Computed values

We ran r2SCAN ΔSCF on r2SCAN+rVV10 geometries on a Ru atom (bonded to 8 C) of intact adsorbed RuCpEt(CO)2 on Ru(0001), with a quarter layer of O in hcp hollows (2×2) (coverage 0.99 per nm²) (remark: its lab check passed, but had no case like this; at best metastable, as a reacted form is lower; less sure for a transition metal in a compound) and found that its core-level Ru 3d5/2 binding energy (from the Fermi level, calibrated to one measured line) is 280.69 eV, its core-level Ru 3d5/2 binding-energy shift (relative to the substrate's own line) is 0.70 eV, its initial-state part of the Ru 3d5/2 shift (relative to the substrate's own line) is 0.43 eV and its final-state (screening) part of the Ru 3d5/2 shift (relative to the substrate's own line) is 0.27 eV.